Computed values

Calculations on CuAgHgSiSe2Te2 [Aem2] with DFT-PBEsol (remark: doubtful: the cell and its end members may not have kept one structure) yield an energy relative to the composition-weighted average of Cu$_2$HgSiSe$_2$Te$_2$ and Ag$_2$HgSiSe$_2$Te$_2$ in their Aem2 forms of -11.00 meV/atom.